## unsupported (110) nanosheet comprising 6 cationic layers of t-HfO₂ (P42/nmc), Miller indices referred to a 3.6 × 3.6 × 5.2 Å cell, 1×2 surface cell, clean surfaces, symmetry-constrained
HSE06 on r2SCAN+rVV10 geometries results
remark: this method missed its lab check; keeps its phase only while its symmetry is held; the k-mesh can miss a band edge
depth of the bulk valence band maximum below the average of the two surface vacuum levels: 9.31 eV

## unsupported 6-cation-layer (010) slab cleaved from ferroelectric o-Hf₀.₅Zr₀.₅O₂ (Pca21), polar axis along c, alternating Hf and Zr planes, 3 H₂O adsorbed per 27 Å² surface cell on each side
r2SCAN+rVV10 results
remark: not checked against measurements; some molecules are loosely bound and turn easily; sensitive to the arrangement of H; the k-mesh can miss a band edge
VBM depth below the mean vacuum level of the two faces: 6.36 eV
electron affinity averaged over both surfaces: 1.75 eV
calculated E_gap (counting any surface states): 4.61 eV

## unsupported (001) nanosheet comprising 2 cationic layers of t-ZrO₂ (P42/nmc), indexed using lattice constants 3.6 × 3.6 × 5.2 Å, uncoated, variable-cell relaxation in plane, as-cut area basis
one-shot HSE06 on r2SCAN+rVV10 orbitals and geometries results
remark: this method missed its lab check; the k-mesh can miss a band edge
depth of the bulk valence band maximum below the average of the two surface vacuum levels: 8.63 eV